Computed values

Calculations on Sb on Al's site in alpha-Al2O3 (space group R-3c) (charge +1, spin 1/2, about C3 symmetry, nucleus: Al with 6 O at 1.81 to 1.98 Å, 2.93 Å from the atom with the most spin, mean of 3 alike) with r2SCAN on HSE06 geometries (remark: this charge is never the stable one) yield a quadrupole coupling eQVzz/h of ²⁷Al of -3.50 MHz and a net spin on the atom (in its Voronoi cell) of -0.001 electrons.